Calculated properties

crystal	system	functional	remark	reaction energy for filling the oxygen vacancy with ½Cl$_{2}$ (charge state +2 → +1, Fermi level at the CBM, negative if favorable) [eV]
a-InGaZnO (In:Ga:Zn = 4:2:3) with one O atom replaced by Cl	original local environment of the O site: 1 Ga at 1.82 Å, 2 Zn at 1.97 and 2.02 Å, 1 In at 2.26 Å	r²SCAN	a learned potential made the glass; not checked against measurements; one site in one model; includes a lasting rearrangement of the glass	-1.44